Calculations on a surface Al atom (bonded to 4 O, and to C of the adsorbate; 1.7 Å below the adsorbate-free surface's top heavy atom) beside intact adsorbed 1,3-dimethylimidazol-2-ylidene on amorphous Al2O3 with 7.2 OH per nm² (coverage 0.90 per nm²) with PBEsol ΔSCF on r2SCAN+rVV10 geometries (remark: one small patch, and a learned potential made the glass; the surface is metastable, as it has a lower form) yield a core-level Al 2p3/2 binding-energy shift (relative to the substrate's own line) of 0.36 eV.

With scalar-relativistic r2SCAN, we obtain for a pair of neutral Ta and W atoms in vacuum (lowest-lying electronic state obtained) an energy of the next electron configuration found above the lowest (0.45 Å apart) of 0.39 eV, an energy of the next electron configuration found above the lowest (0.5 Å apart) of 0.66 eV, an energy of the next electron configuration found above the lowest (0.6 Å apart) of 0.15 eV, an energy of the next electron configuration found above the lowest (0.7 Å apart) of 0.24 eV, an energy of the next electron configuration found above the lowest (0.8 Å apart) of 0.72 eV and an energy of the next electron configuration found above the lowest (1.6 Å apart) of 0.93 eV.

With ωB97M-V/SMD//B3LYP-D4, we obtain for the third intermediate in the aqueous cleavage of the Ge-O bond of Ge(OH)F2-OGe(OH)3 (a cluster model of GeO2) by HCl (3 further explicit waters, etchant at 1 mol/L, its parts already together, associative path; at this point: adduct) a Ge-O Wiberg bond order (bond to the leaving group) of 0.38, an intrinsic atomic orbital charge on the central Ge of 1.65 e, an intrinsic atomic orbital charge on the leaving O of -0.78 e and a Ge-Cl Wiberg bond order (new bond) of 0.71.

With ωB97M-V//PBE0-D3(BJ), we obtain for the gas-phase reaction TiEt4 + H2S → TiEt3(SH) + C2H6 (remark: not checked against measurements; the barrier from the reactants' complex may be much higher) an activation enthalpy at 298 K (one step, from separated reactants) of 34.7 kJ/mol, a Gibbs energy of activation at 298 K and 1 bar (one step, from separated reactants) of 88 kJ/mol, a Gibbs energy of activation at 500 K and 1 bar (one step, from separated reactants) of 123 kJ/mol and a Gibbs energy of activation at 700 K and 1 bar (one step, from separated reactants) of 158 kJ/mol.